Task: estimate the r2SCAN+rVV10 result for the band of the umbrella of SiH3 bonded to O (mixed with the antisymmetric deformation of SiH3 bonded to O; one mode per cell) at the reacting site after the step O-H* + SiH3(NiPr2) → O-SiH3* + HNiPr2 on amorphous InGaZnO4 surface carrying 6.9 × 10¹⁴ OH/cm² (1.2 nm² supercell) (remark: one small patch, and a learned potential made the glass; the product may have lower forms).
Answer: portion of the band attributable to the stated motion 74 %

Task: estimate the HSE06 ΔSCF on r2SCAN+rVV10 geometries result for an O atom (bonded to H and C, and to Al of the surface; donating an H bond to F) of intact adsorbed EtOH on (0001)-oriented AlN with three-quarters of a monolayer of fluorine atoms, referenced to the topmost aluminum layer (at a coverage of 1.00/nm²) (remark: not checked against measurements; the slab has an unscreened polarization field; a bond of the surface opens).
Answer: O 1s XPS binding-energy shift relative to O bonded to H and C in gaseous ethanol 1.09 eV

Task: estimate the RPBE//r2SCAN+rVV10 result for the ligand transfer F* + SiCl4 → Cl* + SiFCl3, which hands Cl to the added Ga atom (originally bonded to 6 F) on GaF3(01-12) slab with one more GaF3 unit (surface unit cell of 2.01 nm²) (remark: r2SCAN+rVV10 missed its lab check on barriers; includes a rearrangement after desorption; the barrier may be largely the molecule's release from another site).
Answer: overall barrier including desorption (largest rise from any state to a later one) 1.31 eV

Task: estimate the rev-vdW-DF2 result for an ordered monolayer of the carboxylic acid C13H26O2 (R-COOH → RCOO* + H*, R = dodecyl, H* on a surface anion) on clean wurtzite ZnO(10-10) slab (packing density 3.98 molecules/nm², 2 per supercell).
Answer: n(gauche) for the tail bonds 0 per cell, average number of bonds anchoring the adsorbate to the surface 1.5 per molecule and average O(molecule)–Zn(surface) bond distance 1.98 Å

Q: What does HSE06 give for the H(i)–C(N) pair in h-boron nitride [P6_3/mmc] (at the measured lattice, charge -1, spin 1/2, about C3v symmetry, nucleus: B with 3 N at 1.45 Å, 3.32 Å from the atom with the most spin, mean of 3 alike) (remark: this charge is never the stable one; in a test radical the isotropic part was over 25% off the all-electron value)?
A: The smallest-magnitude principal value of the ¹¹B hyperfine tensor is 0.21 MHz, the ¹¹B principal hyperfine component A2 (intermediate in magnitude) is 1.01 MHz, the ¹¹B hyperfine tensor eigenvalue of largest magnitude is 5.14 MHz and the part of the ¹¹B hyperfine constant a_iso due to core-electron spin polarization is -2.40 MHz.

Task: estimate the LAK with a full core hole on r2SCAN geometries result for an O atom (neighbours Ga at 1.84 Å (which has 4 O), Ga at 1.90 Å (5 O), In at 2.11 Å (5 O); 2.9 Å from the defect) at an O vacancy (charge +2; the missing O was bonded to 2 Ga and 1 Zn; nearest metals Ga at 1.9 Å, Zn at 2.6 Å, Ga at 2.6 Å, Ga at 3.3 Å and Zn at 3.4 Å) in amorphous In-Ga-Zn oxide (In:Ga:Zn = 1:3:2) (1 eV broadening, energy scale calibrated to ZnO's measured peak) (remark: not checked against measurements; a learned potential made the glass).
Answer: O K-edge XANES peak height (absolute cross section, peak 1 of 5) 0.88 Mb, X-ray absorption cross-section σ at the 2nd of 5 O K-edge peaks 1.09 Mb, O K-edge XAS peak height (absolute cross section, 3rd of 5 peaks) 0.56 Mb, σ_peak (O K-edge, peak 4 of 5) 0.43 Mb and σ_peak (O K-edge, peak 5 of 5) 0.41 Mb

Task: estimate the HISS result for a-HfO2/a-Al2O3 interface with a nearby oxygen vacancy (1.9 Å into the a-HfO2 from interface 1) (remark: one site in one model; a metastable level in HSE06; the same calculation in HSE06 missed its lab check).
Answer: (+1/0) charge transition level above the VBM of amorphous HfO2 4.50 eV, (0/-1) charge transition level above the VBM of amorphous HfO2 5.22 eV and (-1/-2) charge transition level above the VBM of amorphous HfO2 5.06 eV

Q: What does PBEsol give for the band of the symmetric Ge-Si stretch of Si bonded to two Ge (one mode per cell) at the reacting site after the step SiH2* → Si* + H2(g) (bridging the two atoms of one dimer (Ge and Ge)) on otherwise H-covered Si(001)-2×1 with a top layer of Ge (2.4 nm² supercell) (remark: the product may have lower forms)?
A: The wave number (harmonic) is 383 1/cm.